DFT results

[PBEsol] HfTiNb8 (Cmmm), +4.5% biaxial strain in the (010) plane: longest Nb–neighbour distance in the first coordination sphere = 3.414 Å, out-of-plane strain ε_⊥ for the (010) orientation = -6.137 %
[r2SCAN] Ta2Nb7 (C2/m), +1% biaxial strain in the (100) plane: longest Nb–neighbour distance in the first coordination sphere = 3.345 Å, out-of-plane strain ε_⊥ for the (100) orientation = -1.565 %
[r2SCAN] Ba2CaNbO6 (C2/m), -4.5% uniaxial strain along [100]: longest Nb–neighbour distance in the first coordination sphere = 1.988 Å, mean ε_trans = 1.337 %
[r2SCAN] Nb5Pd (Cmmm): longest Nb–neighbour distance in the first coordination sphere = 3.319 Å
[r2SCAN+D3(BJ)] PdNb2S4Se2 (C2/m), +0.5% [010] uniaxial strain: longest Nb–neighbour distance in the first coordination sphere = 2.624 Å, mean ε_trans = -0.097 %
[r2SCAN] NbMo2Si6 (C222), (001) biaxial strain, ε = +2%: longest Nb–neighbour distance in the first coordination sphere = 2.776 Å, out-of-plane strain ε_⊥ for the (001) orientation = -0.865 %
[r2SCAN] Nb5Ga (P2/m), +0.75% [100] uniaxial strain: longest Nb–neighbour distance in the first coordination sphere = 3.432 Å
[r2SCAN] CrNb2CN2 (Immm), -1.5% biaxial strain in the (010) plane: longest Nb–neighbour distance in the first coordination sphere = 2.267 Å, out-of-plane strain ε_⊥ for the (010) orientation = 0.708 %
[r2SCAN] Nb3B4 (Immm), (100) biaxial strain, ε = -1.6%: longest Nb–neighbour distance in the first coordination sphere = 2.523 Å, out-of-plane strain ε_⊥ for the (100) orientation = 0.811 %
[r2SCAN] ordered ZrTa0.5Nb0.5Ge (Immm): longest Nb–neighbour distance in the first coordination sphere = 2.797 Å
[r2SCAN] NbSi2 (Cmcm), +1.2% biaxial strain in the (001) plane: longest Nb–neighbour distance in the first coordination sphere = 3.016 Å, out-of-plane strain ε_⊥ for the (001) orientation = -0.704 %
[r2SCAN] Nb5Ag (Cmmm), -3% [100] uniaxial strain: longest Nb–neighbour distance in the first coordination sphere = 3.418 Å, mean ε_trans = 1.062 %
[r2SCAN+rVV10] Zr2HfNbSe8 (C2/m), +2% biaxial strain in the (100) plane: longest Nb–neighbour distance in the first coordination sphere = 2.636 Å, out-of-plane strain ε_⊥ for the (100) orientation = -1.009 %
[r2SCAN] delta-NbNi3: longest Nb–neighbour distance in the first coordination sphere = 2.615 Å
[r2SCAN] Ta4ZrNbW2Co4 (Amm2), (001) biaxial strain, ε = -0.75%: longest Nb–neighbour distance in the first coordination sphere = 3.252 Å, out-of-plane strain ε_⊥ for the (001) orientation = 0.832 %
[r2SCAN] NbPt2 (Immm), (001) biaxial strain, ε = +0.8%: longest Nb–neighbour distance in the first coordination sphere = 2.838 Å, out-of-plane strain ε_⊥ for the (001) orientation = -0.610 %